Relaxed structures from a DFT study of these cases:
- B on Si's site with added H near the interface of nitrided SiO2 on 4H-SiC(11-20)
- B on Si's site near the interface of nitrided SiO2 on 4H-SiC(11-20)

They can include metastable forms and reference structures, such as a clean host or a free molecule. Learned potentials proposed many of the starting structures, and made any amorphous part.

A periodic cell (BC68H5N12O60Si106, charge +2), relaxed in r2SCAN:
252
Lattice="10.6618 0 0 0 10.0772 0 0.2082 1.0451 27.3764" pbc="T T T"
Si 2.637 0.169 0.588
C 2.727 2.127 0.56
Si 0.952 2.876 0.627
Si 8.021 0.397 0.717
Si 9.953 5.382 0.671
Si 6.199 7.814 0.704
C 6.307 9.686 0.702
Si 6.272 2.851 0.772
Si 4.591 5.282 0.77
Si 0.937 7.839 0.762
N 7.856 2.147 0.91
N 0.877 4.638 0.855
N 6.214 4.603 0.898
N 4.627 7.034 0.913
N 10.013 7.132 0.904
N 1.01 9.601 0.857
C 0.045 2.124 2.134
C 8.938 4.664 2.124
C 3.62 9.656 2.132
Si 0.077 0.236 2.166
Si 5.378 0.261 2.192
C 5.351 2.143 2.244
Si 3.584 2.74 2.193
Si 8.915 2.774 2.167
C 3.586 4.638 2.22
Si 1.822 5.268 2.197
Si 7.168 5.28 2.191
C 1.875 7.15 2.223
C 7.205 7.168 2.161
Si 3.646 7.751 2.201
Si 8.982 7.797 2.175
C 8.964 9.696 2.159
Si 2.721 0.215 3.706
Si 8.073 0.245 3.727
C 2.698 2.113 3.729
Si 0.92 2.747 3.715
Si 9.823 5.276 3.718
Si 0.959 7.79 3.749
Si 6.295 7.798 3.726
C 0.941 9.681 3.745
C 6.288 9.686 3.734
C 8.067 2.146 3.751
Si 6.274 2.762 3.755
C 0.937 4.639 3.75
C 6.288 4.657 3.759
Si 4.496 5.269 3.756
C 4.518 7.17 3.773
C 9.831 7.178 3.753
Si 0.063 0.235 5.279
Si 5.394 0.236 5.266
C 0.053 2.127 5.279
C 5.384 2.129 5.29
Si 3.601 2.745 5.269
Si 8.941 2.755 5.281
C 3.607 4.636 5.293
C 8.942 4.644 5.274
Si 1.828 5.266 5.28
Si 7.167 5.274 5.284
C 1.843 7.164 5.294
C 7.176 7.169 5.294
Si 3.618 7.795 5.286
Si 8.952 7.798 5.28
C 3.615 9.681 5.274
C 8.946 9.683 5.281
C 2.719 2.128 6.827
C 8.051 2.129 6.831
Si 0.943 2.75 6.812
Si 6.273 2.752 6.815
C 0.945 4.639 6.827
C 6.276 4.642 6.825
Si 4.498 5.269 6.821
Si 9.834 5.269 6.809
C 4.502 7.167 6.84
C 9.84 7.165 6.823
Si 0.954 7.793 6.818
Si 6.266 7.803 6.807
C 0.95 9.679 6.835
C 6.277 9.681 6.823
Si 2.723 10.314 6.814
Si 8.059 10.314 6.812
Si 8.961 7.794 8.35
Si 5.386 10.319 8.347
C 5.38 2.127 8.354
C 10.72 2.126 8.366
Si 8.942 2.746 8.36
Si 3.607 2.755 8.36
C 3.61 4.643 8.367
C 8.944 4.635 8.358
Si 1.833 5.268 8.354
Si 7.17 5.255 8.352
C 1.841 7.165 8.36
C 7.187 7.153 8.363
Si 3.613 7.797 8.368
C 3.611 9.684 8.378
C 8.948 9.677 8.364
Si 0.064 10.311 8.368
C 2.719 2.137 9.926
C 8.047 2.121 9.91
Si 0.937 2.749 9.902
Si 6.266 2.735 9.881
C 0.948 4.637 9.902
C 6.268 4.623 9.882
Si 4.5 5.272 9.893
Si 9.834 5.252 9.889
C 4.51 7.174 9.919
C 9.863 7.154 9.877
Si 0.987 7.794 9.9
Si 6.255 7.822 9.877
C 0.954 9.68 9.935
C 6.28 9.688 9.893
Si 2.725 10.322 9.913
Si 8.064 10.31 9.893
C 7.312 7.09 11.22
C 5.387 2.124 11.428
C 10.713 2.12 11.449
C 8.941 4.613 11.439
C 3.628 4.671 11.447
Si 7.168 5.228 11.4
Si 1.838 5.263 11.43
C 1.876 7.174 11.433
Si 9.013 7.814 11.424
Si 5.407 10.291 11.436
Si 8.925 2.722 11.457
Si 3.606 2.772 11.458
Si 3.668 7.8 11.482
C 3.618 9.693 11.488
C 8.941 9.688 11.451
Si 10.726 10.311 11.478
Si 6.258 2.781 12.949
C 9.895 7.17 12.948
C 8.003 2.109 13.034
Si 0.879 2.723 13.02
C 0.93 4.62 12.977
C 6.262 4.665 12.975
Si 4.5 5.324 12.999
Si 9.841 5.274 12.95
Si 1.007 7.789 12.974
C 6.265 9.583 12.991
Si 8.047 10.276 13.014
Si 2.695 10.375 12.963
C 2.675 2.149 13.061
C 4.668 7.236 13.054
C 0.976 9.68 13.108
B 6.143 7.941 13.311
N 7.231 7.234 14.05
N 5.234 2.174 14.247
N 2.023 7.093 14.228
N 10.554 2.021 14.33
N 3.491 4.646 14.309
N 9.006 9.598 14.342
Si 1.86 5.36 14.418
Si 7.2 5.433 14.39
Si 8.886 7.857 14.377
Si 5.407 10.53 14.356
Si 8.96 2.78 14.534
Si 3.647 2.905 14.489
C 8.953 4.698 14.518
Si 3.587 7.752 14.497
C 3.62 9.672 14.65
Si 10.588 10.348 14.586
H 2.719 10.124 15.11
O 6.343 10.129 15.583
O 0.859 5.206 15.711
O 9.499 7.124 15.71
H 4.069 9.662 15.672
H 8.38 2.296 15.804
O 6.417 5.087 15.751
Si 9.911 5.528 15.913
O 4.194 7.277 15.911
O 3.173 2.522 16.007
O 0.463 9.9 16.076
O 4.158 4.696 17.105
Si 5.738 5.079 17.21
Si 6.377 10.013 17.182
Si 3.34 3.34 17.437
O 9.489 5.093 17.401
Si 4.608 7.577 17.456
O 5.063 9.133 17.533
O 7.727 9.297 17.604
Si 0.526 9.984 17.732
O 6.381 1.408 17.768
O 5.826 6.578 17.805
O 0.381 1.462 18.097
O 1.891 3.587 18.062
O 6.444 3.989 18.152
O 1.952 9.449 18.271
O 3.374 7.328 18.448
O 4.235 2.546 18.53
O 10.056 9.149 18.539
Si 5.849 2.59 18.711
Si 0.924 2.678 19.004
Si 9.842 5.043 18.989
Si 8.511 9.277 19.025
O 0.408 6.06 19.305
O 10.292 3.549 19.405
Si 2.727 8.508 19.355
O 7.873 8.028 19.813
O 8.587 5.5 19.907
O 8.264 10.606 19.92
O 3.968 9.274 20.041
O 6.354 2.378 20.206
O 1.785 2.169 20.262
O 1.763 7.918 20.504
Si 0.642 6.786 20.746
Si 8.414 6.866 20.79
Si 7.218 1.225 20.959
O 9.885 7.405 21.235
O 6.142 10.171 21.419
Si 4.564 9.779 21.46
Si 2.337 1.834 21.735
O 3.731 1.038 21.779
O 1.027 5.7 21.884
O 7.449 6.625 22.046
O 8.065 1.958 22.125
O 1.173 0.963 22.46
O 4.314 8.597 22.531
O 2.648 3.16 22.613
O 9.687 4.106 22.64
O 7.004 4.213 22.945
Si 8.331 3.276 23.045
Si 0.183 5.147 23.16
Si 6.83 5.787 23.305
O 5.296 6.305 23.561
Si 4.945 7.885 23.837
O 10.176 6.358 23.966
O 6.4 8.533 24.053
Si 1.022 10.837 24.058
Si 2.319 3.386 24.182
O 1.214 4.546 24.239
O 10.135 10.71 24.431
O 1.911 9.583 24.517
O 8.591 2.786 24.575
O 7.685 5.979 24.678
O 1.648 2.054 24.809
O 7.562 10.522 25.032
O 3.607 3.734 25.081
Si 9.097 6.654 25.109
O 4.016 8.224 25.133
O 8.893 8.255 25.053
Si 8.902 1.329 25.192
Si 7.438 8.931 25.195
Si 2.854 9.17 25.759
Si 4.049 3.989 26.605
O 9.54 6.117 26.577
O 6.912 8.389 26.625
O 3.397 10.486 26.615
O 9.185 1.314 26.782
O 5.6 3.469 26.828
H 0.409 3.609 26.776
O 4.113 5.616 26.844
O 1.896 8.365 26.794
H 5.978 11.076 27.185

A periodic cell (BC68H5N12O60Si106, charge +2), relaxed in r2SCAN:
252
Lattice="10.6618 0 0 0 10.0772 0 0.2082 1.0451 27.3764" pbc="T T T"
Si 2.629 0.17 0.586
C 2.72 2.128 0.558
Si 0.944 2.876 0.625
Si 8.014 0.398 0.715
Si 9.945 5.383 0.666
Si 6.191 7.814 0.701
C 6.3 9.687 0.7
Si 6.264 2.851 0.77
Si 4.584 5.283 0.767
Si 0.93 7.839 0.76
N 7.848 2.147 0.908
N 0.869 4.638 0.852
N 6.207 4.603 0.896
N 4.62 7.035 0.91
N 10.006 7.132 0.901
N 1.002 9.601 0.855
C 0.037 2.123 2.132
C 8.931 4.663 2.12
C 3.613 9.655 2.129
Si 0.069 0.236 2.164
Si 5.37 0.261 2.19
C 5.344 2.143 2.242
Si 3.576 2.74 2.191
Si 8.907 2.774 2.166
C 3.579 4.638 2.217
Si 1.814 5.268 2.195
Si 7.161 5.28 2.188
C 1.868 7.149 2.22
C 7.198 7.168 2.158
Si 3.639 7.751 2.198
Si 8.975 7.797 2.173
C 8.957 9.696 2.156
Si 2.714 0.214 3.703
Si 8.066 0.244 3.725
C 2.691 2.113 3.726
C 8.06 2.144 3.749
Si 0.913 2.746 3.713
C 0.93 4.638 3.747
Si 9.816 5.276 3.715
Si 0.952 7.789 3.747
Si 6.288 7.797 3.724
C 0.934 9.68 3.743
C 6.281 9.685 3.731
Si 6.266 2.762 3.753
C 6.281 4.655 3.757
Si 4.489 5.268 3.753
C 4.511 7.169 3.769
C 9.824 7.177 3.751
Si 0.056 0.233 5.277
Si 5.387 0.235 5.264
C 0.046 2.126 5.277
C 5.377 2.127 5.288
Si 3.594 2.744 5.268
Si 8.934 2.753 5.28
C 3.6 4.634 5.29
C 8.935 4.642 5.272
Si 1.821 5.265 5.278
Si 7.16 5.272 5.283
C 1.835 7.163 5.291
C 7.169 7.167 5.29
Si 3.612 7.793 5.283
Si 8.945 7.796 5.278
C 3.608 9.68 5.269
C 8.939 9.681 5.28
C 2.713 2.126 6.823
C 8.044 2.126 6.829
Si 0.937 2.748 6.81
Si 6.265 2.75 6.815
C 0.939 4.637 6.825
C 6.27 4.639 6.824
Si 4.491 5.267 6.819
Si 9.827 5.267 6.807
C 4.495 7.164 6.835
C 9.833 7.163 6.82
Si 0.947 7.791 6.817
Si 6.26 7.801 6.805
C 0.942 9.678 6.833
C 6.27 9.678 6.82
Si 2.717 10.312 6.81
Si 8.051 10.311 6.812
Si 8.953 7.789 8.348
Si 5.377 10.315 8.345
C 5.374 2.124 8.354
C 10.713 2.123 8.363
Si 8.936 2.742 8.358
Si 3.6 2.751 8.36
C 3.605 4.64 8.362
C 8.938 4.631 8.357
Si 1.828 5.266 8.352
Si 7.163 5.252 8.352
C 1.835 7.163 8.357
C 7.18 7.15 8.359
Si 3.608 7.796 8.363
C 3.602 9.682 8.368
C 8.941 9.673 8.366
Si 10.72 10.309 8.368
C 2.713 2.133 9.921
C 8.041 2.116 9.909
Si 0.935 2.746 9.897
Si 6.256 2.729 9.886
C 0.944 4.635 9.899
C 6.263 4.617 9.882
Si 9.83 5.249 9.886
Si 4.494 5.268 9.891
C 4.504 7.169 9.909
C 9.858 7.15 9.875
Si 0.983 7.794 9.898
Si 6.248 7.815 9.876
C 0.945 9.678 9.934
C 6.271 9.682 9.891
Si 2.722 10.315 9.911
Si 8.051 10.305 9.89
C 7.293 7.087 11.232
C 5.379 2.113 11.43
C 10.708 2.122 11.446
Si 8.923 2.722 11.449
C 8.936 4.612 11.439
C 3.626 4.665 11.442
Si 7.157 5.221 11.406
Si 1.841 5.264 11.426
C 1.873 7.173 11.429
Si 9.002 7.8 11.412
Si 5.381 10.28 11.436
Si 3.594 2.761 11.462
Si 3.668 7.804 11.475
C 3.596 9.69 11.469
C 8.946 9.676 11.458
Si 10.727 10.313 11.478
Si 9.845 5.261 12.946
C 9.901 7.169 12.941
Si 7.994 10.287 12.942
C 8.001 2.098 13.028
Si 0.899 2.733 13.003
Si 6.236 2.752 12.968
C 0.935 4.63 12.977
C 6.257 4.64 12.978
Si 4.499 5.317 12.997
C 4.68 7.223 13.032
Si 1.025 7.787 12.98
C 6.27 9.562 12.979
Si 2.713 10.344 13.021
C 2.668 2.148 13.051
C 0.94 9.676 13.097
B 6.149 7.918 13.276
N 7.227 7.202 14.058
N 2.056 7.107 14.227
N 10.568 2.023 14.325
N 5.232 2.131 14.261
N 3.502 4.636 14.307
Si 1.887 5.374 14.417
Si 7.185 5.399 14.396
Si 8.879 7.747 14.356
N 8.964 9.588 14.408
Si 5.35 10.446 14.389
Si 8.968 2.77 14.52
Si 3.648 2.882 14.484
C 8.955 4.681 14.518
Si 3.626 7.828 14.492
C 3.652 9.693 14.504
Si 10.683 10.376 14.586
H 8.414 9.85 15.24
H 3.148 10.039 15.417
O 6.399 10.109 15.579
O 0.873 5.208 15.705
O 9.499 7.097 15.714
H 8.4 2.252 15.787
O 6.419 5.056 15.763
Si 9.927 5.495 15.917
O 4.215 7.321 15.907
O 3.15 2.538 16.006
O 0.415 9.906 16.096
O 4.146 4.709 17.109
Si 5.725 5.086 17.218
Si 6.379 10.034 17.186
Si 3.329 3.35 17.43
O 9.5 5.061 17.401
Si 4.624 7.606 17.45
O 5.117 9.139 17.604
O 7.783 9.371 17.57
O 6.379 1.439 17.746
O 5.832 6.587 17.793
Si 0.533 9.998 17.753
O 0.376 1.475 18.103
O 1.883 3.601 18.069
O 6.426 4.008 18.178
O 1.961 9.467 18.27
O 3.388 7.348 18.442
O 4.221 2.551 18.525
O 10.072 9.154 18.564
Si 5.833 2.599 18.71
Si 0.928 2.687 19.015
Si 9.841 5.039 18.994
Si 8.52 9.295 19.02
O 0.4 6.066 19.296
O 10.295 3.553 19.43
Si 2.733 8.519 19.352
O 7.864 8.033 19.773
O 8.579 5.506 19.895
O 8.26 10.611 19.926
O 3.956 9.296 20.054
O 6.334 2.367 20.204
O 1.795 2.166 20.262
O 1.757 7.926 20.491
Si 0.632 6.8 20.734
Si 8.401 6.878 20.767
Si 7.209 1.228 20.963
O 9.871 7.42 21.214
O 6.142 10.17 21.431
Si 4.56 9.789 21.471
Si 2.34 1.84 21.739
O 3.738 1.052 21.8
O 1.014 5.717 21.876
O 7.436 6.641 22.025
O 8.058 1.97 22.121
O 1.173 0.968 22.458
O 4.303 8.604 22.536
O 2.637 3.172 22.611
O 9.682 4.117 22.64
O 7 4.226 22.932
Si 8.324 3.287 23.042
Si 0.177 5.161 23.156
Si 6.826 5.801 23.289
O 5.291 6.312 23.554
Si 4.937 7.89 23.837
O 10.174 6.375 23.961
O 6.392 8.538 24.052
Si 1.014 10.846 24.057
Si 2.309 3.397 24.18
O 1.209 4.56 24.236
O 10.125 10.722 24.424
O 1.9 9.591 24.519
O 8.579 2.795 24.572
O 7.683 5.993 24.661
O 1.637 2.065 24.806
O 7.553 10.53 25.029
O 3.599 3.739 25.078
Si 9.093 6.666 25.103
O 4.007 8.226 25.133
O 8.887 8.266 25.053
Si 8.892 1.337 25.187
Si 7.43 8.938 25.194
Si 2.845 9.172 25.757
Si 4.042 3.99 26.603
O 9.532 6.122 26.571
O 6.905 8.392 26.622
O 3.389 10.488 26.612
O 9.177 1.318 26.778
O 5.592 3.469 26.826
H 0.401 3.608 26.773
O 4.106 5.617 26.842
O 1.888 8.366 26.792
H 5.97 11.076 27.182

A periodic cell (BC68H5N12O60Si106, charge +2), relaxed in r2SCAN:
252
Lattice="10.6618 0 0 0 10.0772 0 0.2082 1.0451 27.3764" pbc="T T T"
Si 2.625 0.173 0.573
C 2.713 2.135 0.551
Si 0.937 2.882 0.614
Si 8.009 0.406 0.707
Si 9.936 5.395 0.657
Si 6.189 7.822 0.692
C 6.293 9.696 0.693
Si 6.256 2.86 0.762
Si 4.574 5.295 0.757
Si 0.925 7.847 0.753
N 0.998 9.608 0.85
N 7.839 2.157 0.907
N 0.86 4.645 0.852
N 6.196 4.612 0.895
N 4.615 7.043 0.906
N 10.001 7.142 0.897
C 0.03 2.133 2.127
C 8.925 4.674 2.118
C 3.607 9.665 2.123
Si 0.066 0.244 2.157
Si 5.367 0.269 2.184
C 5.337 2.153 2.239
Si 3.567 2.748 2.18
Si 8.899 2.785 2.16
C 3.572 4.646 2.214
Si 1.807 5.282 2.186
Si 7.153 5.295 2.182
C 1.863 7.159 2.216
C 7.194 7.179 2.15
Si 3.636 7.76 2.194
Si 8.97 7.807 2.167
C 8.951 9.707 2.153
Si 2.715 0.223 3.699
Si 8.064 0.254 3.722
C 2.687 2.122 3.722
C 8.055 2.157 3.746
Si 0.904 2.756 3.706
Si 6.256 2.773 3.749
C 0.926 4.647 3.746
Si 4.48 5.281 3.747
Si 9.807 5.291 3.708
C 9.821 7.188 3.746
Si 0.951 7.8 3.746
Si 6.292 7.805 3.724
C 0.93 9.69 3.739
C 6.277 9.696 3.724
C 6.277 4.666 3.755
C 4.509 7.179 3.763
Si 0.059 0.244 5.278
Si 5.392 0.244 5.267
C 0.045 2.136 5.274
C 5.375 2.138 5.287
Si 3.586 2.755 5.265
Si 8.926 2.768 5.279
C 3.6 4.643 5.288
C 8.936 4.655 5.271
Si 1.815 5.278 5.276
Si 7.152 5.291 5.279
C 1.835 7.172 5.287
C 7.168 7.181 5.279
Si 3.619 7.802 5.286
Si 8.948 7.808 5.282
C 3.607 9.689 5.263
C 8.938 9.693 5.275
C 2.714 2.134 6.822
C 8.047 2.14 6.829
Si 0.929 2.76 6.814
Si 6.261 2.766 6.818
C 0.941 4.646 6.825
C 6.276 4.654 6.825
Si 4.487 5.28 6.821
Si 9.821 5.285 6.811
C 4.502 7.174 6.829
C 9.832 7.176 6.823
Si 0.951 7.801 6.826
Si 6.283 7.805 6.824
C 0.943 9.687 6.829
C 6.274 9.689 6.813
Si 2.723 10.319 6.816
Si 8.056 10.325 6.819
C 5.383 2.135 8.355
C 10.716 2.134 8.364
Si 3.598 2.758 8.367
Si 8.931 2.761 8.368
C 3.611 4.646 8.362
C 8.944 4.648 8.358
Si 1.826 5.279 8.361
Si 7.162 5.289 8.358
C 1.84 7.171 8.357
C 7.173 7.179 8.369
Si 3.62 7.802 8.373
Si 8.953 7.803 8.369
C 3.61 9.688 8.362
C 8.945 9.688 8.36
Si 0.063 10.319 8.381
Si 5.393 10.319 8.357
C 2.717 2.132 9.918
C 8.048 2.136 9.914
Si 0.933 2.754 9.911
Si 6.264 2.77 9.888
C 0.949 4.643 9.902
C 6.283 4.652 9.89
Si 4.498 5.281 9.899
Si 9.828 5.276 9.902
C 4.517 7.173 9.898
C 9.841 7.17 9.901
Si 0.969 7.796 9.913
Si 6.289 7.799 9.93
C 0.951 9.682 9.928
C 6.28 9.688 9.891
Si 2.73 10.312 9.925
Si 8.06 10.32 9.912
C 10.718 2.125 11.449
C 5.378 2.173 11.412
C 8.945 4.637 11.444
C 3.628 4.659 11.436
Si 1.841 5.27 11.441
Si 7.164 5.253 11.435
C 1.887 7.174 11.42
C 8.947 9.683 11.443
Si 5.387 10.371 11.405
Si 8.932 2.747 11.468
Si 3.589 2.773 11.466
C 7.154 7.162 11.482
Si 3.698 7.788 11.476
Si 8.962 7.789 11.459
C 3.623 9.691 11.465
Si 10.73 10.305 11.496
B 6.403 7.262 12.903
C 8.042 2.139 13.036
Si 0.906 2.716 13.03
Si 6.258 2.765 12.982
C 0.951 4.627 12.988
C 6.282 4.624 13.002
Si 4.503 5.274 13.003
Si 9.858 5.273 12.971
C 4.735 7.146 12.991
C 9.922 7.162 12.959
Si 1.04 7.797 12.992
C 6.282 9.92 12.956
Si 2.729 10.34 13.033
Si 8.086 10.326 13.017
C 2.686 2.15 13.05
C 0.966 9.676 13.086
H 6.077 8.872 13.167
N 7.28 7.06 14.111
N 2.126 7.12 14.196
N 10.584 1.985 14.329
N 5.236 2.216 14.293
N 3.504 4.644 14.315
N 9.002 9.557 14.325
Si 1.908 5.401 14.421
Si 8.877 7.793 14.394
Si 5.357 10.556 14.431
Si 9.008 2.759 14.549
Si 3.646 2.904 14.499
C 9.011 4.652 14.545
Si 7.241 5.326 14.469
Si 3.73 7.811 14.463
C 3.704 9.689 14.481
Si 10.603 10.308 14.588
H 3.176 9.972 15.405
O 6.377 10.125 15.588
O 0.91 5.245 15.716
O 9.525 7.101 15.732
H 8.412 2.244 15.8
O 6.474 4.91 15.817
Si 9.957 5.512 15.928
O 4.267 7.313 15.9
O 3.133 2.531 16.005
O 0.434 9.856 16.083
O 4.17 4.674 17.126
Si 6.427 10.016 17.181
Si 5.753 5.035 17.251
Si 3.34 3.322 17.438
O 9.531 5.045 17.406
Si 4.679 7.587 17.444
O 5.171 9.113 17.628
O 7.813 9.341 17.584
Si 0.545 9.956 17.73
O 6.426 1.417 17.771
O 5.876 6.551 17.778
O 0.408 1.44 18.085
O 1.899 3.583 18.086
O 6.42 3.985 18.267
O 1.976 9.421 18.251
O 3.442 7.324 18.441
O 4.228 2.493 18.514
O 10.101 9.133 18.59
Si 5.837 2.552 18.733
Si 0.94 2.648 19.004
Si 9.863 5.003 18.996
Si 8.543 9.268 19.024
O 0.427 6.022 19.307
Si 2.757 8.489 19.333
O 10.307 3.511 19.429
O 7.89 8.003 19.783
O 8.606 5.471 19.909
O 8.271 10.573 19.953
O 3.956 9.29 20.055
O 6.306 2.305 20.238
O 1.806 2.123 20.257
O 1.789 7.888 20.482
Si 0.66 6.77 20.733
Si 8.428 6.849 20.768
Si 7.21 1.181 20.978
O 9.899 7.385 21.224
Si 4.562 9.761 21.474
O 6.149 10.121 21.465
Si 2.347 1.812 21.733
O 3.743 1.023 21.83
O 1.039 5.694 21.889
O 7.46 6.619 22.032
O 8.057 1.938 22.136
O 1.171 0.954 22.462
O 4.291 8.573 22.538
O 2.637 3.151 22.604
O 9.68 4.104 22.636
O 7 4.204 22.936
Si 8.325 3.266 23.033
Si 0.181 5.14 23.15
Si 6.833 5.781 23.283
O 5.3 6.293 23.558
Si 4.937 7.87 23.833
O 10.183 6.353 23.967
O 6.387 8.528 24.056
Si 1.022 10.829 24.055
Si 2.309 3.376 24.169
O 1.197 4.526 24.241
O 10.137 10.706 24.442
O 1.903 9.57 24.519
O 8.588 2.787 24.571
O 7.682 5.974 24.665
O 1.657 2.041 24.812
O 8.887 8.251 25.048
O 7.56 10.519 25.035
O 3.596 3.738 25.071
Si 9.091 6.65 25.092
O 4.014 8.208 25.142
Si 8.898 1.33 25.182
Si 7.433 8.927 25.185
Si 2.851 9.159 25.752
Si 4.034 3.996 26.59
O 9.523 6.119 26.572
O 6.91 8.392 26.623
O 3.39 10.48 26.613
O 9.176 1.326 26.779
O 5.585 3.477 26.823
H 0.39 3.617 26.766
O 4.095 5.623 26.839
O 1.892 8.362 26.797
H 5.967 11.083 27.173
